Calculated properties

Crystal  Symmetry  Case  Functional  Remark  Result
Sb<sub>4</sub>SiSe<sub>2</sub>S<sub>6</sub>  R3m  -  TPSSh  -  calculated E<sub>g</sub> 1.38 eV
FrRb<sub>2</sub>Ag<sub>3</sub>Sb<sub>2</sub>  R-3m  neutral argon interstitial defect, relative to the pure elements, supercell of 32 atoms  AM05  doubtful: it includes the strain energy of another functional's geometry  formation enthalpy 1.88 eV
ZnO  Pm-3n  N substituting for O, 1 in 12  r²SCAN  -  lattice parameter a 5.591 Å; average bond length at the dopant site (4 nearest neighbors) 1.939 Å; change in cell volume per atom -0.168 %
ZrReSe<sub>4</sub>  C2/m  -  HSE06  -  density of states N(E) averaged over approximately E<sub>F</sub> ± 0.4 eV 0.319 states/eV per atom
(010) PtPd<sub>5</sub> surface  C2/m  8.2 Å thick  optB86b-vdW  doubtful: it includes the strain energy of another functional's geometry  surface energy σ 2.04 J m⁻²
(0001) NpBr<sub>3</sub> surface  P6<sub>3</sub>/m  6.5 Å thick  PBEsol  -  largest single-site spin moment (m<sub>max</sub>) 3.886 Bohr magnetons
(100) CdZnSSe surface  Pmn2<sub>1</sub>  6.1 Å thick  r2SCAN+D4  -  VBM depth below vacuum 6.18 eV
ScSH  P-6m2  (11-20) surface, 8.7 Å film  LDA  doubtful: it includes the strain energy of another functional's geometry  surface energy σ 1.53 J m⁻²